1. Ta(CH3)2(NH2)Cl2* + H* → Ta(CH3)(NH2)Cl2* + CH4* on the N-terminated ε-TaN(10-11) surface: harmonic transition-state theory on rev-vdW-DF2 (remark: this method missed its lab check on barriers; a bond is so stretched that an adsorbate may be little more than its pieces; the barrier may be far too high, as the path may not begin at the reactant's lowest pose) log10 of the forward rate constant in s⁻¹ (200 °C, per site at unit coverages) -3.9, log10 of the forward rate constant in s⁻¹ (300 °C, per site at unit coverages) -0.9, log10 of the forward rate constant in s⁻¹ (400 °C, per site at unit coverages) 1.3
2. indium gallium oxide (amorphous, 1 In per 5 Ga), O atom (bonded to 1 In and 2 Ga at 1.83 to 2.20 Å), defect-free, quenched sample 7: r2SCAN with semicore states (remark: such values missed their lab check; a learned potential made the glass) quadrupole coupling C_Q of ¹⁷O 4.68 MHz
3. hydroxylated (101) face of α-cristobalite SiO2 with 4.9 OH nm⁻² present as single silanols, band of the O-H stretch of weakly hydrogen-bonded OH bonded to Si (the higher in wavenumber of 2 such; one mode per cell) at the reacting site before the step O-HfI3* + NH3 → O-HfI2(NH2)* + HI (earlier: HfI4 binds at O-H and loses I as HI), 1.6 nm² cell: r2SCAN+rVV10 (remark: not checked against measurements) infrared intensity (per cell, field normal to the surface) 2.4 km/mol
4. (100)-(2×1) Si0.5Ge0.5 with one F on each dimer atom, etch step (*Ge)(*GeF)(*Si)SiF + F(g) → (*Ge)(*GeF)SiF2 + *Si• (F• breaking the Si-Si back bond), at a site where one Si atom starts bonded to F at 1.59, Si at 2.36, Ge at 2.39, Ge at 2.47 Å, 1.22 nm² cell: RPBE//r2SCAN+rVV10 (remark: not checked against measurements; a structure isn't fully relaxed; its electronic state is in doubt; one random arrangement of the alloy) reaction energy (from the separated reactants to the product) -3.48 eV